First-principles data

crystal, symmetry, case, theory, remark, result
monoclinic TaCuF6, #12, -, rev-vdW-DF2, doubtful, hole eff. mass (directional harmonic avg.) 2.479 m_0
NiAs-type ScTe, -, -1.6% uniaxial strain along [11-20], DFT (r2SCAN), -, volume 26 Å³ per atom